Computed values

| Formula | System | Theory | Remark | Result |
|---|---|---|---|---|
| gaseous BF(NH3) | name: amminefluoroboron | binary-encounter-Bethe (BEB) theory on G0W0 levels//ωB97X-D3(BJ) | this method missed its lab check | maximum total ionisation cross section by electron impact 6.35 Å² |
| gaseous SiCl2(NH2) | name: amidodichlorosilicon | binary-encounter-Bethe (BEB) theory on Hartree-Fock orbitals with an ωB97M-V threshold | this method missed its lab check | maximum total ionisation cross section by electron impact 11.5 Å² |
| gaseous CoI(CO)2 | name: dicarbonyliodocobalt | binary-encounter-Bethe (BEB) theory on G0W0 levels//ωB97X-D3(BJ) | not checked against measurements | maximum total ionisation cross section by electron impact 14.7 Å²; electron energy at the peak of the ionisation cross section 82 eV |
| gaseous GeH2MeCl | name: chloro(methyl)germane | binary-encounter-Bethe (BEB) theory on Hartree-Fock orbitals with an ωB97M-V threshold | this method missed its lab check | maximum total ionisation cross section by electron impact 10.1 Å² |
| gaseous SiCpH2 | name: (cyclopentadienyl)dihydridosilicon | binary-encounter-Bethe (BEB) theory on G0W0 levels//ωB97X-D3(BJ) | this method missed its lab check | maximum total ionisation cross section by electron impact 16.7 Å² |
| gaseous Si2Cl6 | name: hexachlorodisilane (HCDS) | binary-encounter-Bethe (BEB) theory on Hartree-Fock orbitals with an ωB97M-V threshold | this method missed its lab check | maximum total ionisation cross section by electron impact 22.2 Å² |
| gaseous HfCl3(O2CH) | name: trichloro(formato)hafnium | binary-encounter-Bethe (BEB) theory on G0W0 levels//ωB97X-D3(BJ) | not checked against measurements | maximum total ionisation cross section by electron impact 18.4 Å²; electron energy at the peak of the ionisation cross section 78 eV |
| gaseous BBrI2 | name: bromodiiodoborane | binary-encounter-Bethe (BEB) theory on G0W0 levels//ωB97X-D3(BJ) | this method missed its lab check | maximum total ionisation cross section by electron impact 17.0 Å² |
| gaseous GaH2(OEt) | name: ethoxodihydridogallium | binary-encounter-Bethe (BEB) theory on Hartree-Fock orbitals with an ωB97M-V threshold | this method missed its lab check | maximum total ionisation cross section by electron impact 10.5 Å² |
| gaseous AlMe2(nPr) | name: dimethyl(propyl)aluminium | binary-encounter-Bethe (BEB) theory on Hartree-Fock orbitals with an ωB97M-V threshold | this method missed its lab check | maximum total ionisation cross section by electron impact 17.4 Å² |
| gaseous SiF(OMe) | name: fluoro(methoxo)silicon | binary-encounter-Bethe (BEB) theory on Hartree-Fock orbitals with an ωB97M-V threshold | this method missed its lab check | maximum total ionisation cross section by electron impact 7.70 Å² |
| gaseous RuO2(OH) | name: hydroxodioxoruthenium | binary-encounter-Bethe (BEB) theory on G0W0 levels//ωB97X-D3(BJ) | not checked against measurements | maximum total ionisation cross section by electron impact 9.95 Å²; electron energy at the peak of the ionisation cross section 93 eV |
| gaseous InHI | name: hydridoiodoindium | binary-encounter-Bethe (BEB) theory on G0W0 levels//ωB97X-D3(BJ) | this method missed its lab check | maximum total ionisation cross section by electron impact 10.9 Å² |
| gaseous Pt(PF3)3 | name: tris(trifluorophosphine)platinum | binary-encounter-Bethe (BEB) theory on G0W0 levels//ωB97X-D3(BJ) | not checked against measurements | maximum total ionisation cross section by electron impact 24.0 Å²; electron energy at the peak of the ionisation cross section 100 eV |
| gaseous Rh(OAc)2 | name: bis(acetato)rhodium | binary-encounter-Bethe (BEB) theory on G0W0 levels//ωB97X-D3(BJ) | not checked against measurements | maximum total ionisation cross section by electron impact 22.0 Å²; electron energy at the peak of the ionisation cross section 86 eV |
| gaseous W(tBu)Cl5 | name: (tert-butyl)pentachlorotungsten | binary-encounter-Bethe (BEB) theory on G0W0 levels//ωB97X-D3(BJ) | not checked against measurements | maximum total ionisation cross section by electron impact 34.5 Å²; electron energy at the peak of the ionisation cross section 69 eV |
| gaseous Al(tBu) | name: (tert-butyl)aluminium | binary-encounter-Bethe (BEB) theory on Hartree-Fock orbitals with an ωB97M-V threshold | this method missed its lab check | maximum total ionisation cross section by electron impact 14.9 Å² |
| gaseous WF6(NMe3) | name: hexafluoro(trimethylamine)tungsten | binary-encounter-Bethe (BEB) theory on G0W0 levels//ωB97X-D3(BJ) | not checked against measurements | maximum total ionisation cross section by electron impact 21.7 Å²; electron energy at the peak of the ionisation cross section 100 eV |
| gaseous Ta(NtBu)(NMe2)2 | name: (tert-butylimido)bis(dimethylamido)tantalum | binary-encounter-Bethe (BEB) theory on G0W0 levels//ωB97X-D3(BJ) | not checked against measurements | maximum total ionisation cross section by electron impact 38.2 Å²; electron energy at the peak of the ionisation cross section 70 eV |
| gaseous HfCl(NH2)2 | name: diamidochlorohafnium | binary-encounter-Bethe (BEB) theory on G0W0 levels//ωB97X-D3(BJ) | not checked against measurements | maximum total ionisation cross section by electron impact 14.5 Å²; electron energy at the peak of the ionisation cross section 68 eV |
| gaseous SnH3(NCO) | name: trihydrido(isocyanato)tin | binary-encounter-Bethe (BEB) theory on Hartree-Fock orbitals with an ωB97M-V threshold | this method missed its lab check | maximum total ionisation cross section by electron impact 8.67 Å² |
| gaseous MgHEt | name: ethylhydridomagnesium | binary-encounter-Bethe (BEB) theory on Hartree-Fock orbitals with an ωB97M-V threshold | this method missed its lab check | maximum total ionisation cross section by electron impact 9.55 Å² |
| gaseous SiCl3(OAc) | name: (acetato)trichlorosilane | binary-encounter-Bethe (BEB) theory on Hartree-Fock orbitals with an ωB97M-V threshold | this method missed its lab check | maximum total ionisation cross section by electron impact 17.3 Å² |
| gaseous InH(NEtMe) | name: (ethylmethylamido)hydridoindium | binary-encounter-Bethe (BEB) theory on Hartree-Fock orbitals with an ωB97M-V threshold | this method missed its lab check | maximum total ionisation cross section by electron impact 15.0 Å² |